Q: What does PBEsol+DMFT give for Ta2NiSe6 (C2/m)?
A: The maximum long-time d-shell magnetic moment in the paramagnetic phase is 0.000 μB, the max. d-shell μ_inst is 0.982 μB and the quasiparticle mass enhancement is 1.030.